crystal  space group  system  theory  remark  reciprocal of the direction-averaged inverse hole effective mass [mₑ]
YAlTa2O8  I-4  -  r²SCAN  -  1.908
PbCdF$_4$  P4/mmm  under 20 GPa pressure  PBEsol  -  2.011
CsClF6  R-3  -  PBEsol+D3  doubtful  4.211
InGaS$_3$  P6$_1$  under 4.5 GPa pressure  SCAN  -  1.586